r2SCAN meta-GGA run on PdGa5 (I4/mcm), neutral N interstitial, 24-atom cell finished: electronic density of states near the Fermi level (within about 0.4 eV) = 0.231 states/eV per atom
OFR2 run on ordered Cd0.75Hg0.25Te (Amm2), substitutional In impurity at the Hg site, 1 in 4 (remark: doubtful: it includes the strain energy of another functional's geometry) finished: ΔE_sub = 0.0 eV
rMS-RPBEl run on B3Si (Imma), S substituting for Si (site 2 of 2), 1 in 8 finished: ΔE_sub = -0.1 eV
DFT-LDA run on HP2-SiS2 (P21/c), substitutional Cr impurity at the Si site (site 2 of 3), 1 in 12 finished: M_tot per cell = 2 μ_B, largest local magnetic moment (spin contribution) = 1.821 μ_B
HSE06 hybrid DFT run on BiVO4 (Pbcn), (010) face, 5.9 Å film finished: computed smallest direct gap = 4.181 eV
DFT (PBEsol) run on FeRh2Al8, thin (001)-oriented layer, about 11 Å thick (on the ordered crystal's own axes), with In for the outermost Al (remark: doubtful) finished: spin polarization near the Fermi level = 5.77 %, largest local magnetic moment (spin contribution) = 0.328 μ_B
r2SCAN+rVV10 run on MgTiCuIn (P4mm), (110) face, 6.4 Å film finished: surface energy = 1.3 J m⁻²
optB88-vdW run on NbZn2Ga (P4/mmm), neutral Ga vacancy defect, 32-atom cell, from the pure elements (remark: doubtful: it includes the strain energy of another functional's geometry) finished: formation energy E_f = 1.5 eV
DFT (PBEsol) run on Y3MnAl3Si2 (P-62m) (remark: not the ground state) finished: formation enthalpy = -0.6 eV atom⁻¹
r2SCAN meta-GGA run on PtCu5Ni (P1) finished: mean separation ⟨d⟩ between copper and its 12 closest neighbors = 2.562 Å
r2SCAN+D4 run on CaZnAl (Imm2), (100) surface, 4.5 Å film (remark: doubtful) finished: electronic density of states near the Fermi level (within about 0.2 eV) = 0.564 states/eV per atom
PBEsol+DMFT run on La2NiPtSn (Pm) finished: maximum long-time d-shell magnetic moment in the paramagnetic phase = 0.076 μ_B, maximum instantaneous local moment of a d shell = 1.002 μ_B, quasiparticle mass enhancement = 1.128
WC run on TiS2 (I41/amd), substitutional Ag impurity at the Ti site, 1 in 8 finished: computed occupied-unoccupied gap = 0.000 eV
r2SCAN+SOC run on HfTaGaC (P-3m1), In substituting for Ga, 1 in 8 finished: ΔE_sub = 0.5 eV
HSE06 hybrid DFT run on PtPd3P (C2/m), substitutional Zn impurity at the Pt site, 1 in 6 finished: ΔE_sub = -0.3 eV
DFT (PBEsol) run on HfNb2Sb (Cmcm), (001) face, 3.6 Å film finished: surface energy = 2.0 J m⁻²